{"compound": "La2Ir4GaAs3", "space_group": "P-4m2", "method": "BEEF-vdW", "density of states within about 0.4 eV of the Fermi level [states/eV per atom]": 0.594}